Simulation summary

1. rhombohedral K2O3Sn2, Ga-on-Sn substitution, 1 in 8: AM05 (remark: doubtful: the moment doesn't fit the electron count, so bands are partly filled on this k-mesh) net spin moment of the cell 0.750 μB, largest spin moment on one atom 0.364 μB
2. fergusonite yttrium orthotantalate (C2/c), Zr-on-Y substitution, 1 in 4: PBEsol (remark: doubtful: the moment doesn't fit the electron count, so bands are partly filled on this k-mesh) net spin moment of the cell 0.699 μB, largest spin moment on one atom 0.248 μB
3. B4 zinc monoxide, N-on-O substitution, 1 in 18: PBE net spin moment of the cell 0.999 μB, largest spin moment on one atom 0.301 μB
4. trigonal AlGa3N4 (P3m1), Cd-on-Al substitution, under +3% of biaxial strain in the (0001) plane, 1 in 4: PBEsol (remark: doubtful) net spin moment of the cell 0.938 μB
5. rhombohedral GeSi5Sn2 (R3m), P-on-Si substitution (site 5 of 5), 1 in 20: LDA (remark: doubtful) net spin moment of the cell 0.000 μB, largest spin moment on one atom 0.000 μB
6. orthorhombic InN4Sc3 (Pmm2), Hg-on-Sc substitution (site 3 of 3), under +2% of biaxial strain in the (001) plane ({10-10} on the underlying hexagonal axes), 1 in 12: r2SCAN (remark: doubtful: the moment doesn't fit the electron count, so bands are partly filled on this k-mesh) net spin moment of the cell 0.704 μB, largest spin moment on one atom 0.177 μB
7. GaAlO3 (R32), neutral Al vacancy, 40-atom cell: LDA net spin moment of the cell 3 μB, largest spin moment on one atom 0.492 μB
8. Zn2SSe (P3m1), As substituting for Se, under +3% of biaxial strain in the (0001) plane, 11.1% As: B3LYP net spin moment of the cell 1 μB, largest spin moment on one atom 0.213 μB